Calculated properties

[r²SCAN] Mg3ZnSnSiO8 in R3m: calculated density = 4.691 g/cc, avg. NN distance rNN = 1.868 angstrom, unit-cell edge length a = 5.933 angstrom, c lattice constant = 14.39 angstrom, mean nearest-neighbour (NN) distance of magnesium for a coordination number of 6 = 2.088 angstrom, mean nearest-neighbour (NN) distance of zinc for a coordination number of 6 = 2.109 angstrom
[GGA-PBEsol] Zn6Ga2AlBN8 in P1: calculated density = 4.759 g/cc, avg. NN distance rNN = 1.802 angstrom, unit-cell edge length a = 5.486 angstrom, lattice parameter b = 6.303 angstrom, c lattice constant = 7.528 angstrom, mean nearest-neighbour (NN) distance of aluminum for a coordination number of 4 = 1.916 angstrom
[GGA-PBEsol] Al3GaSb3Bi in Pmm2: calculated density = 5.056 g/cc, avg. NN distance rNN = 2.672 angstrom, unit-cell edge length a = 4.388 angstrom, lattice parameter b = 8.779 angstrom, c lattice constant = 6.181 angstrom, mean nearest-neighbour (NN) distance of gallium for a coordination number of 4 = 2.662 angstrom
[GGA-PBEsol] HfZr2TiO8 in I-4: calculated density = 6.855 g/cc, avg. NN distance rNN = 1.973 angstrom, unit-cell edge length a = 5.010 angstrom, c lattice constant = 10.36 angstrom, mean nearest-neighbour (NN) distance of hafnium for a coordination number of 4 = 2.033 angstrom, mean nearest-neighbour (NN) distance of titanium for a coordination number of 4 = 1.854 angstrom
[GGA-PBEsol] Pb8Se3STe4 in R-3m: calculated density = 8.314 g/cc, avg. NN distance rNN = 3.072 angstrom, unit-cell edge length a = 8.835 angstrom, c lattice constant = 21.60 angstrom, mean nearest-neighbour (NN) distance of selenium for a coordination number of 6 = 3.055 angstrom, mean nearest-neighbour (NN) distance of sulfur for a coordination number of 6 = 3.011 angstrom
[GGA-PBEsol] NbV2C3 in Immm: calculated density = 6.690 g/cc, avg. NN distance rNN = 2.083 angstrom, unit-cell edge length a = 2.995 angstrom, lattice parameter b = 4.261 angstrom, c lattice constant = 8.979 angstrom, mean nearest-neighbour (NN) distance of niobium for a coordination number of 6 = 2.158 angstrom
[GGA-PBE] Sr2Hf2Pb2As in Cc: calculated density = 8.374 g/cc, avg. NN distance rNN = 2.910 angstrom, unit-cell edge length a = 10.03 angstrom, lattice parameter b = 14.11 angstrom, c lattice constant = 6.460 angstrom, conventional unit cell angle β = 117.6 deg
[GGA-PBEsol] SnCa2ZnHf4O12 in Immm: calculated density = 7.761 g/cc, avg. NN distance rNN = 2.112 angstrom, unit-cell edge length a = 7.929 angstrom, lattice parameter b = 7.931 angstrom, c lattice constant = 7.963 angstrom, mean nearest-neighbour (NN) distance of zinc for a coordination number of 4 = 2.062 angstrom
[GGA-PBE] SrAg4Au in P-6m2: calculated density = 8.940 g/cc, avg. NN distance rNN = 2.933 angstrom, unit-cell edge length a = 5.716 angstrom, c lattice constant = 4.700 angstrom, mean nearest-neighbour (NN) distance of silver for a coordination number of 6 = 2.864 angstrom, mean nearest-neighbour (NN) distance of gold for a coordination number of 6 = 2.874 angstrom
[GGA-PBE] ordered BiSb0.5As1.5 in Cm: calculated density = 7.379 g/cc, avg. NN distance rNN = 2.703 angstrom, unit-cell edge length a = 8.052 angstrom, lattice parameter b = 12.52 angstrom, c lattice constant = 7.230 angstrom, conventional unit cell angle β = 109.3 deg
[GGA-PBE] Si2GeC in P-4m2: calculated density = 3.798 g/cc, avg. NN distance rNN = 2.082 angstrom, mean nearest-neighbour (NN) distance of germanium for a coordination number of 4 = 2.339 angstrom, mean nearest-neighbour (NN) distance of carbon for a coordination number of 4 = 1.997 angstrom
[r²SCAN] CaMgTe4 in P21/c: calculated density = 4.858 g/cc, avg. NN distance rNN = 2.869 angstrom, unit-cell edge length a = 7.352 angstrom, lattice parameter b = 7.304 angstrom, c lattice constant = 7.319 angstrom, conventional unit cell angle β = 91.35 deg